- methylated amorphous SiO2 (a model of SiOCH), with 2.8 Si-CH3 and 1.4 OH per nm², reaction O-[C6H15Si]* + Ru(EtCp)2 → O-Ru(EtCp)* + [C6H15Si]EtCp (Ru(EtCp)2 = bis(ethylcyclopentadienyl)ruthenium) at a full inhibitor layer of (tert-butyl)(dimethylamino)dimethylsilane (bound by SiMe2(tBu)(NMe2) + H* → SiC6H15* + C2H7N; 0.7 per nm²), 1.45 nm² cell, gas at 10 Pa: transition-state theory on HSE06-D3(BJ)//r2SCAN+rVV10 (remark: not checked against measurements; a structure isn't fully relaxed; from a constrained structure, not a true saddle; one patch of a glass that a learned potential made; the final products' energy is unknown; the slab may have a lower form; with estimated vibrations) log₁₀ of the net reaction rate per surface site (s⁻¹) at 150 °C, side reactions ignored -33.3, log₁₀ of the net reaction rate per surface site (s⁻¹) at 250 °C, side reactions ignored -27.1, log₁₀ of the net reaction rate per surface site (s⁻¹) at 350 °C, side reactions ignored -23.0